Computed values

HSE06 predicts that the B-Ga pair (BSi–GaSi) in α-quartz silica (charge -1, spin 1/2, about C1 symmetry, nucleus: Si with 4 O at 1.60 to 1.62 Å, 3.56 Å from the atom with the most spin) (remark: the isotropic part lacks core polarization) has a ²⁹Si Fermi contact term of 2.27 MHz and a ²⁹Si anisotropic hyperfine parameter b (with A∥ = a + 2b) of -0.52 MHz.